Computed values

Task: estimate the ωB97M-V/SMD//B3LYP-D4 result for the reaction in water in which peracetic acid oxidizes the Si–Si bond of SiF3–Si(SiH3)3 (a molecular model of silicon) (3 further explicit waters, etchant at 1 mol/L, multistep oxidation) (remark: this method missed its lab check).
Answer: gas-phase electronic part of the Gibbs energy barrier at 25 °C 0.3 kJ/mol, continuum solvation part of the Gibbs energy barrier at 25 °C -15.9 kJ/mol, zero-point part of the Gibbs energy barrier at 25 °C 4.1 kJ/mol, thermal enthalpy part of the Gibbs energy barrier at 25 °C -1.5 kJ/mol and entropic (-TΔS) part of the Gibbs energy barrier at 25 °C 60.4 kJ/mol

Q: What does ωB97M-V/SMD//B3LYP-D4 give for the aqueous cleavage of the Hf-O bond of Hf(OH)3-OY(OH)2(H2O) (a cluster model of doped or mixed HfO2) by HF with H3O⁺ (3 further explicit waters, etchant at 1 mol/L, its parts already together, a path on which the metal first binds the new group) (remark: this method missed its lab check; the metal has fewer neighbors than in many solids, so may react far more easily than its film; the metal may hold too few waters; ωB97M-V's barriers on metals are below measured ones; forms with a further bridge, which can be much lower, were left out)?
A: The gas-phase electronic part of the Gibbs energy barrier at 25 °C is 88.3 kJ/mol, the continuum solvation part of the Gibbs energy barrier at 25 °C is -29.6 kJ/mol, the zero-point part of the Gibbs energy barrier at 25 °C is -11.8 kJ/mol, the thermal enthalpy part of the Gibbs energy barrier at 25 °C is -3.6 kJ/mol and the entropic (-TΔS) part of the Gibbs energy barrier at 25 °C is 6.0 kJ/mol.

Q: What does ωB97M-V/SMD//B3LYP-D4 give for Hf–N bond scission in Hf(OH)3-NHHf(OH)3 (oxidized Hf nitride surface cluster) by aqueous HF in the presence of H3O⁺ (3 further explicit waters, etchant at 1 mol/L, its parts already together, a path on which the metal first binds the new group) (remark: this method missed its lab check; rough, as its top isn't a saddle; the metal has fewer neighbors than in many solids, so may react far more easily than its film; the metal may hold too few waters; ωB97M-V's barriers on metals are below measured ones; forms with a further bridge, which can be much lower, were left out)?
A: The gas-phase electronic part of the Gibbs energy barrier at 25 °C is 68.9 kJ/mol, the continuum solvation part of the Gibbs energy barrier at 25 °C is 6.0 kJ/mol, the zero-point part of the Gibbs energy barrier at 25 °C is -7.2 kJ/mol, the thermal enthalpy part of the Gibbs energy barrier at 25 °C is -0.9 kJ/mol and the entropic (-TΔS) part of the Gibbs energy barrier at 25 °C is 1.8 kJ/mol.

Q: What does ωB97M-V/SMD//B3LYP-D4 give for the Si–N bond-breaking reaction between HF2⁻ and SiF2-NH in the Si3N4 model ring SiF2NH(SiH2NH)2 under aqueous conditions (3 further explicit waters, etchant at 1 mol/L, associative path) (remark: this method missed its lab check; ωB97M-V's Si-N barriers are far below those from measured etch rates)?
A: The gas-phase electronic part of the Gibbs energy barrier at 25 °C is -49.2 kJ/mol, the continuum solvation part of the Gibbs energy barrier at 25 °C is 34.8 kJ/mol, the zero-point part of the Gibbs energy barrier at 25 °C is 12.9 kJ/mol, the thermal enthalpy part of the Gibbs energy barrier at 25 °C is -2.3 kJ/mol and the entropic (-TΔS) part of the Gibbs energy barrier at 25 °C is 62.7 kJ/mol.

Q: What does ωB97M-V/SMD//B3LYP-D4 give for the aqueous cleavage of the Si-N bond of Si(NHSiH3)3-NH2 (a cluster model of silicon nitride) by H2SO4 (3 further explicit waters, etchant at 1 mol/L, its parts already together, associative path) (remark: this method missed its lab check; ωB97M-V's Si-N barriers are far below those from measured etch rates)?
A: The gas-phase electronic part of the Gibbs energy barrier at 25 °C is 113.8 kJ/mol, the continuum solvation part of the Gibbs energy barrier at 25 °C is -101.2 kJ/mol, the zero-point part of the Gibbs energy barrier at 25 °C is 5.9 kJ/mol, the thermal enthalpy part of the Gibbs energy barrier at 25 °C is -9.0 kJ/mol and the entropic (-TΔS) part of the Gibbs energy barrier at 25 °C is 21.7 kJ/mol.

Q: What does ωB97M-V/SMD//B3LYP-D4 give for the aqueous cleavage of the Zn-O bond of Zn(OH)(H2O)2-OSn(OH)3 (a cluster model of an oxide of In, Ga, Zn or Sn, such as IGZO or ITO) by F⁻ (3 further explicit waters, etchant at 1 mol/L, a path on which the metal first binds the new group) (remark: this method missed its lab check; the metal has fewer neighbors than in many solids, so may react far more easily than its film; the metal may hold too few waters; ωB97M-V's barriers on metals are below measured ones; forms with a further bridge, which can be much lower, were left out)?
A: The gas-phase electronic part of the Gibbs energy barrier at 25 °C is 40.8 kJ/mol, the continuum solvation part of the Gibbs energy barrier at 25 °C is -4.6 kJ/mol, the zero-point part of the Gibbs energy barrier at 25 °C is -0.4 kJ/mol, the thermal enthalpy part of the Gibbs energy barrier at 25 °C is -3.2 kJ/mol and the entropic (-TΔS) part of the Gibbs energy barrier at 25 °C is 5.9 kJ/mol.

Q: What does ωB97M-V/SMD//B3LYP-D4 give for Ge-N bond breaking by aqueous H3PO4 etchant on surface-oxidized Ge nitride (surface cluster model Ge(OH)3-NH2) (3 further explicit waters, etchant at 1 mol/L, associative path) (remark: this method missed its lab check)?
A: The gas-phase electronic part of the Gibbs energy barrier at 25 °C is -8.0 kJ/mol, the continuum solvation part of the Gibbs energy barrier at 25 °C is 59.8 kJ/mol, the zero-point part of the Gibbs energy barrier at 25 °C is -8.7 kJ/mol, the thermal enthalpy part of the Gibbs energy barrier at 25 °C is 1.0 kJ/mol and the entropic (-TΔS) part of the Gibbs energy barrier at 25 °C is -2.3 kJ/mol.

Q: What does ωB97M-V/SMD//B3LYP-D4 give for the rupture of the Si–N bond of Si(NH2)3-NH2 (a model cluster for silicon nitride) by a water molecule with the aid of ethane-1,2-diamine in aqueous solution (3 further explicit waters, etchant at 1 mol/L, associative path) (remark: this method missed its lab check; ωB97M-V's Si-N barriers are far below those from measured etch rates)?
A: The gas-phase electronic part of the Gibbs energy barrier at 25 °C is -21.2 kJ/mol, the continuum solvation part of the Gibbs energy barrier at 25 °C is 11.8 kJ/mol, the zero-point part of the Gibbs energy barrier at 25 °C is 11.1 kJ/mol, the thermal enthalpy part of the Gibbs energy barrier at 25 °C is -7.1 kJ/mol and the entropic (-TΔS) part of the Gibbs energy barrier at 25 °C is 66.2 kJ/mol.

Q: What does ωB97M-V/SMD//B3LYP-D4 give for the aqueous cleavage of the Si-O bond of Si(OH)2(O⁻)-OSiH3 (a cluster model of SiO2 in an alkali) by HF2⁻ (3 further explicit waters, etchant at 1 mol/L, associative path) (remark: this method missed its lab check; continuum solvation is poor at so high a charge)?
A: The gas-phase electronic part of the Gibbs energy barrier at 25 °C is 16.9 kJ/mol, the continuum solvation part of the Gibbs energy barrier at 25 °C is 32.9 kJ/mol, the zero-point part of the Gibbs energy barrier at 25 °C is 1.4 kJ/mol, the thermal enthalpy part of the Gibbs energy barrier at 25 °C is -2.6 kJ/mol and the entropic (-TΔS) part of the Gibbs energy barrier at 25 °C is 7.8 kJ/mol.

Task: estimate the ωB97M-V/SMD//B3LYP-D4 result for H3O⁺-mediated Si–N bond hydrolysis in Si(NH2)3–NHBH2 (SiBN cluster model) in aqueous solution (3 further explicit waters, etchant at 1 mol/L, associative path) (remark: this method missed its lab check; probably overstates the barrier, as another protonated group would leave first; ωB97M-V's Si-N barriers are far below those from measured etch rates).
Answer: gas-phase electronic part of the Gibbs energy barrier at 25 °C 203.3 kJ/mol, continuum solvation part of the Gibbs energy barrier at 25 °C -70.3 kJ/mol, zero-point part of the Gibbs energy barrier at 25 °C -14.5 kJ/mol, thermal enthalpy part of the Gibbs energy barrier at 25 °C -2.9 kJ/mol and entropic (-TΔS) part of the Gibbs energy barrier at 25 °C 6.2 kJ/mol

Task: estimate the ωB97M-V/SMD//B3LYP-D4 result for the breaking of the Y-O bond in a cluster model of Y2O3, Y(OH)F(H2O)-OY(OH)2(H2O), on reaction with F⁻ in the aqueous phase (3 further explicit waters, etchant at 1 mol/L, a path on which the metal first binds the new group) (remark: this method missed its lab check; the metal has fewer neighbors than in many solids, so may react far more easily than its film; the metal may hold too few waters; ωB97M-V's barriers on metals are below measured ones; forms with a further bridge, which can be much lower, were left out).
Answer: gas-phase electronic part of the Gibbs energy barrier at 25 °C 24.2 kJ/mol, continuum solvation part of the Gibbs energy barrier at 25 °C 18.2 kJ/mol, zero-point part of the Gibbs energy barrier at 25 °C 0.0 kJ/mol, thermal enthalpy part of the Gibbs energy barrier at 25 °C -3.6 kJ/mol and entropic (-TΔS) part of the Gibbs energy barrier at 25 °C 6.6 kJ/mol

Task: estimate the ωB97M-V/SMD//B3LYP-D4 result for the aqueous cleavage of the Si-O bond of Si(OSiH3)F2-OSiH3 (a cluster model of SiO2) by water (helped by ethylenediamine) (3 further explicit waters, etchant at 1 mol/L, associative path) (remark: this method missed its lab check).
Answer: gas-phase electronic part of the Gibbs energy barrier at 25 °C 63.7 kJ/mol, continuum solvation part of the Gibbs energy barrier at 25 °C -12.4 kJ/mol, zero-point part of the Gibbs energy barrier at 25 °C -2.7 kJ/mol, thermal enthalpy part of the Gibbs energy barrier at 25 °C -2.6 kJ/mol and entropic (-TΔS) part of the Gibbs energy barrier at 25 °C 5.3 kJ/mol